Computed values

| Crystal | System | Functional | Remark | Binding energy per interface between layers [meV/Å²] |
|---|---|---|---|---|
| 2L-WSe$_2$ on 1L-MoSe$_2$ (AbA BaB AbA stacking) | anion positions in capital letters, lowest plane first, strained to remove the lattice mismatch | optB86b-vdW | not checked against measurements; sensitive to the choice of valence shells | 25.32 |